Computed values

HSE06 run on Nb3In (P4/mmm), gallium substituting for indium (GaIn), 1 in 8 finished: DOS near EF (about ±0.4 eV) = 0.469 states/eV per atom
HSE12 run on Ru5Pt7 (Cm) finished: DOS near EF (about ±0.4 eV) = 0.638 states/eV per atom
r2SCAN+rVV10+SOC run on SnSi6Ge7 (Cm), neutral germanium vacancy (VGe) (site 4 of 7), 42-atom cell finished: calculated E_LUMO − E_HOMO = 0.000 eV
PBEsol run on B2CS(110) surface (I-42d), 10.2 Å film finished: conduction band minimum below the vacuum level = 4.57 eV